Compound & System & Method & Remark & Result \\
\hline
Zn-doped wurtzite AlN with 18.8% cation substitution and compensating N vacancies on 6.25% of N sites & σ = 0, Al39Zn9N45 SQS (one configuration), lowest path found for P reversal of 48 f.u., no constraint on the path & LDA & not checked against measurements & activation barrier for ferroelectric switching 77.9 meV per formula unit \\
polar orthorhombic (Pca21) HfO2 with Sr on 3.12% of the cation sites and compensating vacancies on 1.56% of the O sites & (111) film, equibiaxial strain +2%, one SQS realization (Hf31SrO63), lowest unconstrained path found for polarization switching in 32 f.u. & HSE06 on r²SCAN+rVV10 geometries & not checked against measurements; the path passes a structure below both polar states & activation barrier for ferroelectric switching 38.5 meV per formula unit \\
polar orthorhombic (Pca21) HfO2 with 12.5% Ce on the cation sites, the dopants filling adjacent cation planes in turn, normal to the b axis & unclamped Hf28Ce4O64 supercell, homogeneous polarization inversion that interconverts the polar and nonpolar layers & r²SCAN+rVV10 & not checked against measurements; another path to the same state is lower & activation barrier for ferroelectric switching 72.0 meV per formula unit \\
polar orthorhombic (Pca21) Hf0.5Zr0.5O2 with Y on 3.12% of the cation sites, Sc on 3.12% of the cation sites and compensating vacancies on 1.56% of the O sites & stress-free, one quasi-random Hf15Zr15YScO63 cell, uniform polarization reversal with oxygen crossing the cation planes, through Pbcm & HSE06 on r²SCAN+rVV10 geometries & not checked against measurements & activation barrier for ferroelectric switching 178.3 meV per formula unit \\
wurtzite Al0.75Sc0.25N with Zn on 4.17% of the cation sites and O on 4.17% of the anion sites & σ = 0, Al34Sc12Zn2N46O2 SQS (one configuration), lowest path found for P reversal of 48 f.u., no constraint on the path & GGA-PBEsol & not checked against measurements & activation barrier for ferroelectric switching 72.6 meV per formula unit \\
polar orthorhombic (Pca21) ZrO2 with Ca on 3.12% of the cation sites and compensating vacancies on 1.56% of the O sites & -1% biaxially strained (001) film, disorder represented by a single Zr31CaO63 SQS, concerted polarization flip, polar and spacer layers exchanging roles & GGA-PBEsol & not checked against measurements & activation barrier for ferroelectric switching 42.8 meV per formula unit; ΔE between final and initial polarization states, E_final − E_initial, with dopants kept on their original sites 21.1 meV per formula unit; half of the polarisation reversal 2P_s along the c-axis 52.6 μC/cm2 \\
polar orthorhombic (Pca21) Hf0.5Zr0.5O2 with Ge on 9.38% of the cation sites & stress-free, one Zr15Hf14Ge3O64 SQS, homogeneous ferroelectric reversal along the tetragonal-mediated path & r²SCAN+rVV10 & not checked against measurements & activation barrier for ferroelectric switching 22.8 meV per formula unit; ΔE between final and initial polarization states, E_final − E_initial, with dopants kept on their original sites 18.4 meV per formula unit; half of the polarisation reversal 2P_s along the c-axis 39.8 μC/cm2 \\
polar orthorhombic (Pca21) Hf0.5Zr0.5O2 with Ge on 6.25% of the cation sites & -2% biaxially strained (001) film, disorder represented by a single Hf15Zr15Ge2O64 SQS, concerted polarization flip, polar and spacer layers exchanging roles & GGA-PBEsol & not checked against measurements & activation barrier for ferroelectric switching 39.0 meV per formula unit; ΔE between final and initial polarization states, E_final − E_initial, with dopants kept on their original sites 0.3 meV per formula unit; half of the polarisation reversal 2P_s along the c-axis 53.0 μC/cm2 \\
wurtzite GaN doped with 33.3% Dy on the cation sites & stress-free, single Ga32Dy16N48 special quasirandom structure, collective polarization reversal through the hexagonal-BN-like intermediate & r²SCAN & not checked against measurements & activation barrier for ferroelectric switching 269.3 meV per formula unit; ΔE between final and initial polarization states, E_final − E_initial, with dopants kept on their original sites 1.3 meV per formula unit; half of the polarisation reversal 2P_s along the c-axis 107.6 μC/cm2 \\
polar orthorhombic (Pca21) ZrO2 with Ce on 6.25% of the cation sites & -3% biaxially strained (001) film, disorder represented by a single Zr30Ce2O64 SQS, concerted polarization flip, polar and spacer layers exchanging roles & HSE06 on r²SCAN+rVV10 geometries & not checked against measurements & activation barrier for ferroelectric switching 30.7 meV per formula unit \\
polar orthorhombic (Pca21) Hf0.5Zr0.5O2 & (001) film at +1% biaxial strain, one quasi-random Hf16Zr16O64 cell, uniform polarization reversal with the polar and spacer layers swapping roles & LDA & not checked against measurements & activation barrier for ferroelectric switching 60.7 meV per formula unit; half of the polarisation reversal 2P_s along the c-axis 53.7 μC/cm2 \\
hexagonal wurtzite AlN with compensating cation and N vacancies at sublattice site fractions of 4.17% and 4.17% respectively & stress: 0, cell: Al46N46, polarization switching: homogeneous, path: via layered hexagonal & r²SCAN+rVV10 & not checked against measurements & activation barrier for ferroelectric switching 140.4 meV per formula unit; ΔE between final and initial polarization states, E_final − E_initial, with dopants kept on their original sites -0.1 meV per formula unit \\
polar orthorhombic (Pca21) Hf0.5Zr0.5O2 with Si on 6.25% of the cation sites & (001) layer under equibiaxial strain of -3%, one Hf15Zr15Si2O64 special quasi-random cell, domain-wall-free switching through Pbcm with oxygen displaced across the cation layers & HSE06 on r²SCAN+rVV10 geometries & not checked against measurements & activation barrier for ferroelectric switching 159.9 meV per formula unit \\
polar orthorhombic (Pca21) ZrO2 & (001) film at 0% biaxial strain, lowest unconstrained path found for polarization reversal in 32 formula units & LDA & not checked against measurements & activation barrier for ferroelectric switching 32.9 meV per formula unit \\
wurtzite Al0.75Sc0.25N with Ga on 16.7% of the cation sites & (0001) film at +1% biaxial strain, one quasi-random Al28Sc12Ga8N48 cell, lowest unconstrained path found for polarization reversal in 48 formula units & LDA & not checked against measurements & activation barrier for ferroelectric switching 76.5 meV per formula unit \\
wurtzite ZnO doped with 50% Mg on the cation sites & (0001) film, equibiaxial strain -2%, one SQS realization (Zn24Mg24O48), lowest unconstrained path found for polarization switching in 48 f.u. & LDA & not checked against measurements & activation barrier for ferroelectric switching 64.4 meV per formula unit \\
wurtzite ZnO doped with 16.7% Cd on the cation sites & stress-free, single Zn40Cd8O48 special quasirandom structure, collective polarization reversal through the hexagonal-BN-like intermediate & r²SCAN & not checked against measurements & activation barrier for ferroelectric switching 113.1 meV per formula unit; ΔE between final and initial polarization states, E_final − E_initial, with dopants kept on their original sites 0.4 meV per formula unit; half of the polarisation reversal 2P_s along the c-axis 80.8 μC/cm2 \\
polar orthorhombic (Pca21) Hf0.5Zr0.5O2 with La on 6.25% of the cation sites and compensating vacancies on 1.56% of the O sites & (001) film at -2% biaxial strain, one quasi-random Hf15Zr15La2O63 cell, uniform polarization reversal with the polar and spacer layers swapping roles & r²SCAN+rVV10 & not checked against measurements & activation barrier for ferroelectric switching 63.0 meV per formula unit; ΔE between final and initial polarization states, E_final − E_initial, with dopants kept on their original sites 42.2 meV per formula unit; half of the polarisation reversal 2P_s along the c-axis 55.1 μC/cm2 \\
wurtzite AlN with Li on 4.17% of the cation sites and V on 4.17% of the cation sites & stress-free, one quasi-random Al44Li2V2N48 cell, lowest unconstrained path found for polarization reversal in 48 formula units & GGA-PBEsol & not checked against measurements & activation barrier for ferroelectric switching 81.5 meV per formula unit \\
wurtzite AlN doped with 50% Er on the cation sites & σ = 0, Al24Er24N48 SQS (one configuration), lowest path found for P reversal of 48 f.u., no constraint on the path & LDA & not checked against measurements & activation barrier for ferroelectric switching 40.0 meV per formula unit \\
wurtzite Al0.67Sc0.33N with Ga on 8.33% of the cation sites & (0001) film at 0% biaxial strain, one quasi-random Al28Sc16Ga4N48 cell, uniform polarization reversal through the layered hexagonal structure & r²SCAN+rVV10 & not checked against measurements & activation barrier for ferroelectric switching 244.8 meV per formula unit; ΔE between final and initial polarization states, E_final − E_initial, with dopants kept on their original sites 2.0 meV per formula unit \\
polar orthorhombic (Pca21) HfO2 with Al on 12.5% of the cation sites and compensating vacancies on 3.12% of the O sites & stress-free, one quasi-random Hf28Al4O62 cell, lowest unconstrained path found for polarization reversal in 32 formula units & HSE06 on r²SCAN+rVV10 geometries & not checked against measurements; a more distorted form of the stress-free polar phase is lower & activation barrier for ferroelectric switching 87.0 meV per formula unit \\
wurtzite-structure GaN with 18.8% cation-site occupancy by zirconium and 6.25% charge-compensating metal-site vacancies & stress-free, single Ga36Zr9N48 special quasirandom structure, collective polarization reversal through the hexagonal-BN-like intermediate & HSE06 on r²SCAN+rVV10 geometries & not checked against measurements; includes an atom's hop to another site & activation barrier for ferroelectric switching 299.1 meV per formula unit \\
polar orthorhombic (Pca21) Hf0.5Zr0.5O2 with Al on 6.25% of the cation sites and compensating vacancies on 1.56% of the O sites & stress-free, one Hf15Zr15Al2O63 SQS, homogeneous ferroelectric reversal along the tetragonal-mediated path & r²SCAN+rVV10 & not checked against measurements; the tetragonal structure is distorted & activation barrier for ferroelectric switching 49.2 meV per formula unit; ΔE between final and initial polarization states, E_final − E_initial, with dopants kept on their original sites 37.9 meV per formula unit; half of the polarisation reversal 2P_s along the c-axis 43.1 μC/cm2 \\
wurtzite GaN doped with 41.7% Lu on the cation sites & stress-free, single Ga28Lu20N48 special quasirandom structure, collective polarization reversal through the hexagonal-BN-like intermediate & r²SCAN & not checked against measurements & activation barrier for ferroelectric switching 186.6 meV per formula unit; ΔE between final and initial polarization states, E_final − E_initial, with dopants kept on their original sites -4.0 meV per formula unit; half of the polarisation reversal 2P_s along the c-axis 106.4 μC/cm2 \\
wurtzite GaN doped with 41.7% Sc on the cation sites & σ = 0, Ga28Sc20N48 SQS (one configuration), lowest path found for P reversal of 48 f.u., no constraint on the path & GGA-PBEsol & not checked against measurements & activation barrier for ferroelectric switching 69.7 meV per formula unit \\
polar orthorhombic (Pca21) Hf0.5Zr0.5O2 with La on 6.25% of the cation sites, Si on 3.12% of the cation sites and compensating vacancies on 1.56% of the O sites & stress-free, one quasi-random Zr15Hf14La2SiO63 cell, uniform polarization reversal with oxygen crossing the cation planes, through Pbcm & r²SCAN & not checked against measurements; includes an atom's hop to another site & activation barrier for ferroelectric switching 151.2 meV per formula unit; ΔE between final and initial polarization states, E_final − E_initial, with dopants kept on their original sites 23.5 meV per formula unit; half of the polarisation reversal 2P_s along the c-axis 71.7 μC/cm2 \\
polar orthorhombic (Pca21) ZrO2 with Sc on 6.25% of the cation sites and compensating vacancies on 1.56% of the O sites & (001) film at -3% biaxial strain, one quasi-random Zr30Sc2O63 cell, lowest unconstrained path found for polarization reversal in 32 formula units & HSE06 on r²SCAN+rVV10 geometries & not checked against measurements; the path passes a structure below both polar states & activation barrier for ferroelectric switching 25.6 meV per formula unit \\
Zn-doped wurtzite AlN with 12.5% cation substitution and compensating N vacancies on 4.17% of N sites & σ = 0, Al42Zn6N46 SQS (one configuration), lowest path found for P reversal of 48 f.u., no constraint on the path & LDA & not checked against measurements & activation barrier for ferroelectric switching 79.5 meV per formula unit \\
polar orthorhombic (Pca21) Hf0.5Zr0.5O2 with Al on 6.25% of the cation sites and compensating vacancies on 1.56% of the O sites & (111) film, equibiaxial strain 0%, one SQS realization (Hf15Zr15Al2O63), lowest unconstrained path found for polarization switching in 32 f.u. & HSE06 on r²SCAN+rVV10 geometries & not checked against measurements; the saddle is unconfirmed & activation barrier for ferroelectric switching 21.5 meV per formula unit \\
polar orthorhombic (Pca21) ZrO2 with Gd on 6.25% of the cation sites and compensating vacancies on 1.56% of the O sites & (111) layer under equibiaxial strain of -1%, one Zr30Gd2O63 special quasi-random cell, domain-wall-free switching through Pbcm with oxygen displaced across the cation layers & HSE06 on r²SCAN+rVV10 geometries & not checked against measurements & activation barrier for ferroelectric switching 174.7 meV per formula unit \\
polar orthorhombic (Pca21) ZrO2 with Ga on 3.12% of the cation sites and F on 1.56% of the anion sites & stress-free, one quasi-random Zr31GaO63F cell, uniform polarization reversal with the polar and spacer layers swapping roles & GGA-PBEsol & not checked against measurements; the band's highest image may be no saddle; another path to the same state is lower & activation barrier for ferroelectric switching 100.7 meV per formula unit \\